Relaxed structures from a DFT study of these cases:
- tricarbonyl(trimethylenemethane)ruthenium adsorbed on a full inhibitor layer of aniline (bound by aniline → aniline*; 1.3 per nm²) on bare Ir(111)
- the reaction Ru(tmm)(CO)3 → C7H5O3Ru* + H* (by C-H scission; Ru(tmm)(CO)3 = tricarbonyl(trimethylenemethane)ruthenium) at a full inhibitor layer of aniline (bound by aniline → aniline*; 1.3 per nm²) on bare Ir(111)
- tricarbonyl(trimethylenemethane)ruthenium adsorbed on a full inhibitor layer of aniline (bound by aniline → aniline*; 1.3 per nm²), less one molecule per cell, on bare Ir(111)
- the reaction Ru(tmm)(CO)3 → C7H5O3Ru* + H* (by C-H scission; Ru(tmm)(CO)3 = tricarbonyl(trimethylenemethane)ruthenium) at a full inhibitor layer of aniline (bound by aniline → aniline*; 1.3 per nm²), less one molecule per cell, on bare Ir(111)

They can include metastable forms and reference structures, such as a clean host or a free molecule. Learned potentials proposed many of the starting structures, and made any amorphous part.

A slab (C13H13Ir100NO3Ru), relaxed in r2SCAN+rVV10 with the first 50 atoms held:
131
Lattice="13.5546 0 0 -6.7773 11.7386 0 0 0 25" pbc="T T F"
Ir 0 1.565 6
Ir 2.711 1.565 6
Ir 5.422 1.565 6
Ir 8.133 1.565 6
Ir 10.844 1.565 6
Ir -1.355 3.913 6
Ir 1.356 3.913 6
Ir 4.066 3.913 6
Ir 6.777 3.913 6
Ir 9.488 3.913 6
Ir -2.711 6.261 6
Ir 0 6.261 6
Ir 2.711 6.261 6
Ir 5.422 6.261 6
Ir 8.133 6.261 6
Ir -4.066 8.608 6
Ir -1.355 8.608 6
Ir 1.356 8.608 6
Ir 4.066 8.608 6
Ir 6.777 8.608 6
Ir -5.422 10.956 6
Ir -2.711 10.956 6
Ir 0 10.956 6
Ir 2.711 10.956 6
Ir 5.422 10.956 6
Ir 1.355 0.783 8.213
Ir 4.066 0.783 8.213
Ir 6.777 0.783 8.213
Ir 9.488 0.783 8.213
Ir 12.199 0.783 8.213
Ir 0 3.13 8.213
Ir 2.711 3.13 8.213
Ir 5.422 3.13 8.213
Ir 8.133 3.13 8.213
Ir 10.844 3.13 8.213
Ir -1.356 5.478 8.213
Ir 1.355 5.478 8.213
Ir 4.066 5.478 8.213
Ir 6.777 5.478 8.213
Ir 9.488 5.478 8.213
Ir -2.711 7.826 8.213
Ir 0 7.826 8.213
Ir 2.711 7.826 8.213
Ir 5.422 7.826 8.213
Ir 8.133 7.826 8.213
Ir -4.066 10.174 8.213
Ir -1.355 10.174 8.213
Ir 1.355 10.174 8.213
Ir 4.066 10.174 8.213
Ir 6.777 10.174 8.213
Ir 0.006 0.02 10.408
Ir 10.851 0.007 10.39
Ir 4.062 2.347 10.415
Ir 6.762 2.337 10.4
Ir 1.358 2.357 10.406
Ir 9.494 2.35 10.395
Ir -2.7 4.696 10.39
Ir 0.013 4.693 10.421
Ir 2.718 4.685 10.402
Ir 5.414 4.684 10.406
Ir 8.123 4.694 10.39
Ir -1.342 7.02 10.404
Ir 4.08 7.033 10.381
Ir 6.79 7.036 10.386
Ir -4.074 7.054 10.392
Ir 1.362 7.055 10.363
Ir -5.409 9.377 10.389
Ir -2.698 9.373 10.426
Ir -0.019 9.38 10.407
Ir 2.712 9.388 10.381
Ir 5.433 9.39 10.378
Ir -4.062 11.736 10.397
Ir -1.364 11.737 10.4
Ir 1.348 11.729 10.387
Ir -1.334 2.377 10.471
Ir 9.481 3.825 12.532
Ir 6.796 3.864 12.543
Ir -2.837 6.213 12.548
Ir 0.098 6.249 12.548
Ir 2.724 6.315 12.534
Ir 1.39 8.628 12.546
Ir 6.759 8.628 12.546
Ir -5.443 10.911 12.538
Ir -2.693 10.915 12.549
Ir -0.016 1.533 12.643
Ir 2.699 1.487 12.63
Ir 8.119 1.526 12.567
Ir 10.812 1.54 12.578
Ir 1.387 3.936 12.615
Ir 5.424 6.29 12.583
Ir 4.072 8.624 12.556
Ir 5.409 10.932 12.565
Ir 0.007 10.954 12.567
Ir 2.719 10.952 12.562
Ir 5.399 1.542 12.732
Ir 4.115 3.968 12.699
Ir 8.116 6.252 12.74
Ir -4.078 8.627 12.675
Ir -1.322 8.588 12.766
Ir -1.366 3.949 12.853
H 6.755 6.197 13.829
C 9.478 5.938 14.253
C 1.986 2.083 14.629
C 3.172 1.28 14.72
N 0.651 1.529 14.735
C 4.535 1.882 14.728
C 1.997 3.551 14.65
C 3.344 4.136 14.746
H 9.487 4.949 14.736
Ru -1.285 6.471 14.656
C 4.534 3.355 14.771
C -1.338 4.287 14.817
C -4.059 8.366 14.787
C -1.136 8.552 14.776
H 3.082 0.257 15.076
H 0.64 0.568 15.066
H 5.438 3.828 15.14
H 3.395 5.157 15.109
H 8.443 8.449 15.082
C -3.615 6.99 15.154
H 0.023 2.114 15.297
H 1.262 3.999 15.318
H -3.495 9.146 15.298
H 5.24 1.397 15.403
O -1.005 9.347 15.632
O -1.25 3.591 15.777
C 0.116 6.409 15.875
C -2.873 6.661 16.299
O 1.031 6.345 16.573
H -2.936 5.658 16.706
H -2.615 7.448 16.997
